- 18R-ZnS [R3m], +1% uniaxial strain along [0001], other dimensions held: WC calculated smallest direct gap 2.270 eV; vs measured: unstrained ZnS (sphalerite, F-43m): band gap = 3.6 eV